First-principles data

Crystal	Space group	Theory	RI (long-wavelength limit)	High-frequency dielectric constant ε∞	Refractive index at a wavelength of 589 nm	Static electronic birefringence	Birefringence at 589 nm	Constringence
CsKFe2Br8	P-1	r2SCAN+U+rVV10 shifted to the HSE06 gap	1.81	3.28	1.91	0.033	0.043	8.2